Computed values

A nanosheet of YCI (C2/m, No. 12) (number of layers: 1) was studied in optB88-vdW, where its DOS within ~0.2 eV of EF equals 0.307 states/eV per atom.

Within DFT (PBE), SnSi₅Ge₆ (P3m1, No. 156) is found to have a lattice parameter a of 4.036 Å and a cell length c of 19.80 Å.

Ag substituting for Hf in TiHf2O6 (C222) (12.5% Ag) was studied in DFT (PBEsol), where its total spin magnetic moment of the cell equals 1 μB and its maximum site-projected spin moment equals 0.173 μB.

SiGe (1 0 0) (Iba2, No. 45) (d_slab = 6.8 Å, hydrogen termination) was studied in DFT (r2SCAN), where its EA equals 3.58 eV.

A Sn_Tl center (site 2 of 3) in Th₃Tl₅ (Cmcm, No. 63) (site fraction 1/20) was studied in DFT (PBEsol), where its substitution energy E_sub equals -0.63 eV.

Within DFT (PBEsol), cuprite red copper oxide (1 1 1) (slab thickness = 4.9 Å) is found to have a calculated Eg (direct) of 0.820 eV. When bulk Cu2O (Pn-3m) is measured, the band gap is 2.17 eV (300 K, direct).

Within DFT (PBE), Cu₄ZnHgSi₂Se₈ (C2, No. 5) is found to have an excess enthalpy over a mechanical mixture of I-4 Cu₂HgSiSe₄ and I-4 Cu₂ZnSiSe₄ of 3.977 meV atom⁻¹ and a directionally averaged hole effective mass (harmonic mean) of 0.169 m0.

Within DFT (PBE), a neutral V_O center (next to 1 Cd, 1 Ga and 2 In) in CdInGaO₄ (Imma, No. 74) (28-atom supercell, referenced to the pure elements) is found to have a defect formation enthalpy ΔHf of 3.35 eV.

Hg3Zn3STe5 (P3m1) was studied in DFT (r2SCAN), where its lattice parameter a equals 4.397 Å and its cell length c equals 21.80 Å.

Within DFT (r2SCAN), Ti₃CN₂ (10-10) (P-3m1, No. 164) (slab thickness = 10.5 Å) is found to have an E_surf of 3.20 J m-2.

The (110) surface of InGa2P3 (Cmc21) (11.6 Å film) was studied in DFT (PBEsol), where its calculated Eg (direct) equals 1.657 eV.

Within revPBE+D3(BJ), a neutral Se vacancy (site 2 of 2) in In3GaSe2S2 (P3m1) (32-atom cell, from the pure elements) (remark: doubtful: it includes the strain energy of another functional's geometry) is found to have a defect formation enthalpy ΔHf of 2.06 eV.

Within DFT (PBEsol), gallium orthoniobate (0 1 0) (Cmmm, No. 65) (slab thickness = 13.4 Å) is found to have an EA of 5.35 eV.

Li₆Cl₄IBr (Cmmm, No. 65) was studied in GW (G₀W₀@PBE), where its calculated bandgap energy equals 7.38 eV.

Within DFT (r2SCAN), the (11-20) surface of InAl2BP4 (P3m1) (5.6 Å film) is found to have an E_surf of 0.63 J m-2.

The (010) surface of monoclinic Cu2GeS3 (Cc) (5.7 Å film) was studied in B3LYP, where its ionization potential (IP) equals 5.97 eV.

A nanosheet of Pt₃Se₅S (R3, No. 146) (3 layers thick) was studied in DFT-LDA (remark: doubtful), where its DOS within ~0.2 eV of EF equals 0.168 states/eV per atom.

Hf₂TaNbC₄ (1 1 0) (P4/mmm, No. 123) (slab thickness = 11.4 Å) was studied in DFT (PBE), where its E_surf equals 1.53 J m-2.

SnGeSb₂ (11-20) (R3m, No. 160) (slab thickness = 7.3 Å) was studied in DFT (PBEsol) (remark: doubtful), where its DOS within ~0.2 eV of EF equals 0.301 states/eV per atom.

A neutral Li interstitial in Sn2GeSiO8 (Cmm2) (24-atom cell, from the pure elements) was studied in MACE-MPA-0 (machine-learned potential), where its defect formation enthalpy ΔHf equals -1.03 eV.

A neutral O vacancy (next to 4 Mg and 2 Zn) in Mg3ZnO4 (Pm-3m) (32-atom cell, from the pure elements) was studied in DFT (PBE) (remark: doubtful: it includes the strain energy of another functional's geometry), where its defect formation enthalpy ΔHf equals 5.62 eV.

Within DFT (PBE), the (001) surface of Co2AlBi (P21) (10.0 Å film) is found to have a DOS within ~0.2 eV of EF of 1.713 states/eV per atom.

Within DFT (PBEsol), In₄GaPAs₄ (0 1 0) (Imm2, No. 44) (slab thickness = 6.3 Å) is found to have an E_surf of 0.63 J m-2.

Zn₄ZrP₂As₂ (P4/mmm, No. 123) was studied in PET-MAD-S 1.6 (machine-learned potential), where its Voigt–Reuss–Hill shear modulus equals 42.83 GPa, its Hill-averaged Young's modulus equals 109.3 GPa, its elastic modulus C11 equals 145.3 GPa, its elastic modulus C12 equals 39.54 GPa, its elastic modulus C13 equals 49.98 GPa and its elastic modulus C33 equals 166.0 GPa.

Within DFT (PBEsol), a neutral Al_In center in InAl₅N₆ (P3m1, No. 156) (cell size N_atoms = 48) is found to have a mean radial displacement of the defect's first coordination shell (positive outward) of -0.189 Å and a max. displacement of host atoms of 0.246 Å.

Within DFT (PBEsol), VPtSi (1 1 0) (F-43m, No. 216) (slab thickness = 4.1 Å) is found to have an E_surf of 1.98 J m-2.

Nb substituting for Mo (site 3 of 4) in Mo7RuN8 (P-3m1) (14.3% Nb) was studied in DFT (PBEsol), where its lattice parameter a equals 2.842 Å, its cell length c equals 22.63 Å, its mean dopant–neighbour distance over the 6 closest atoms equals 2.237 Å and its ΔV/V (per-atom volumes) equals 0.923 %.

Within HSE06@PBE, a nanosheet of In₂SeS (P3m1, No. 156) (3 layers thick) (remark: doubtful) is found to have an EA of 4.65 eV.

Within MACE-MPA-0 (machine-learned potential), Ga6PN5 (Cm) is found to have an E_f of 0.12 eV/atom.

Within DFT (r2SCAN), FeTi₂S₄ (0 0 1) (C2/m, No. 12) (slab thickness = 10.0 Å) (remark: doubtful) is found to have an E_vac − EF of 5.06 eV.

Within SevenNet-l3i5 (machine-learned potential), Ga₂CO (P3m1, No. 156) is found to have a lowest ω_opt(Γ) (< 0 if imaginary) of 109.9 cm-1.

Within optB86b-vdW, the (100) surface of NaAlGe (P4/nmm) (12.4 Å film) is found to have an E_vac − EF of 3.41 eV.